DFT-HSE06 gives Hf substituting for Al paired with a vacancy on the Al sublattice (Hf_Al–V_Al) in theta-aluminium oxide (charge -1, spin 1/2, on the Al site with 4 O at a mean 1.77 Å and the Al site with 6 O at a mean 1.93 Å, about Cs symmetry, nucleus: O with 2 Al at 1.89 to 1.90 Å, with the most spin) an a_iso(¹⁷O) of -47.9 MHz, an electron–nuclear dipolar coupling constant T for ¹⁷O (A∥ = A_iso + 2T) of -133 MHz, an oxygen-17 quadrupole coupling constant (QCC) of -15.5 MHz, an asymmetry of the EFG tensor of 0.24, an atomic spin population (Voronoi partitioning) of 0.902 electrons and a l = 0 projected spin population in the atom's PAW sphere of 0.013 electrons.
TASK on r²SCAN+rVV10 geometries predicts that 2H-stacked WSe2 (P63/mmc) in which tin substitutes for 4.17% of the tungsten atoms (impurity density 6.7×10²⁰ cm⁻³) (bulk layered crystal, periodic array of neutral dopants, at the undoped r2SCAN+rVV10 lattice, site symmetry -6m2, no spin-orbit coupling) (remark: not checked against measurements; another form is close in energy, and other methods may prefer it) has a net magnetic moment per dopant of 2 μ_B, a magnetisation projected onto the Sn atom of 0.01 μ_B and a magnetic moment on the nearest neighbors of Sn of 0.00 μ_B.
r²SCAN-D4//ωB97X-D3(BJ) predicts that gaseous RhFCl (name: chlorofluororhodium) (remark: not checked against measurements; this method's vertical and adiabatic electronic energies are in an impossible order, so at least one is poor) has an ionization energy without geometry relaxation of 10.03 eV.
HSE06 on r²SCAN geometries gives a Ga atom (bonded to 5 O; 3.98 Å from the defect) at interstitial H (charge -1; as H on metal; nearest metals Ga at 1.7 Å, In at 1.8 Å, Ga at 2.3 Å, In at 2.8 Å and Ga at 3.6 Å) in amorphous indium-gallium oxide (1:5 In:Ga) (remark: such values missed their lab check; a learned potential made the glass; usually not the lowest form at this charge) a NQCC C_Q for Ga-71 of -15.6 MHz.
DFT-HSE06 predicts that W substituting for Hf (W_Hf) in HZO (HfZrO4) (Pc) (polar orthorhombic phase, Hf and Zr in alternate (001) planes, charge -1, spin 3/2, about C1 symmetry, nucleus: O with 1 Zr at 2.11 Å, 1 Hf at 2.12 Å and 1 W at 2.13 Å, 2.13 Å from the atom with the most spin) (remark: the sign means little, as η is near 1) has an oxygen-17 quadrupole coupling constant (QCC) of 2.14 MHz and an asymmetry of the EFG tensor of 0.98.
optB88-vdW//rev-vdW-DF2 gives the surface reaction WCl6(a) → WCl5(a) + Cl(a) on the Si termination of tetragonal WSi2(112) in the presence of 6.4 preadsorbed Cl atoms per nm² (1.24 nm² cell) (remark: the same calculation in rev-vdW-DF2 missed its lab check on clean surfaces' barriers; the layer has a lower arrangement that the search missed; the barrier may be too high, as the path starts above the reactants' lowest state; the surface itself rearranges; the layer rearranges into a higher form than its reference, and a lower one may exist; may include a further rebuilding of the surface; it binds differently on the clean surface) a change in transition-state energy from the clean surface, with both energies relative to the gas of 1.88 eV.
HSE06 (partly with r²SCAN force constants) + T-matrix and Boltzmann transport predicts that Au substituting for In (Au_In) in rhombohedral indium gallium zinc oxide (ZnInGaO4) (R3m) (ordered model, neutral, 1e20 defects/cm³) (remark: the same calculation in r2SCAN missed its lab check; the real, disordered material conducts heat much less well) has a mean defect scattering rate of 0.5 THz phonons of 0.023 ns⁻¹, a mean defect scattering rate of 1 THz phonons of 0.36 ns⁻¹, a mean defect scattering rate of 1.5 THz phonons of 2.1 ns⁻¹, a mean defect scattering rate of 2 THz phonons of 4.7 ns⁻¹, a mean defect scattering rate of 3 THz phonons of 42 ns⁻¹ and a mean defect scattering rate of 4 THz phonons of 58 ns⁻¹.
RPBE on r²SCAN geometries predicts that In diffusion via vacancies in hexagonal vanadium mononitride (VN) (P-6m2) (on V's site, paired with a vacancy of V, rich limits set by the pure elements or spontaneous vacancies, ignoring other compounds) (remark: the same calculation in r2SCAN missed its lab check; a structure wasn't relaxed in its final electronic state; diffusion in real samples may be far faster) has a V-rich activation energy for diffusion via equilibrium vacancies of 5.83 eV and a N-rich activation energy for diffusion via equilibrium vacancies of 3.88 eV.